| crystal | symmetry | functional | lowest zone-center optical phonon frequency (negative if imaginary) [1/cm] |
|---|---|---|---|
| Cu₁₁Ir | C2/m, monoclinic | PET-OMat-S (machine-learned potential) | 95.71 |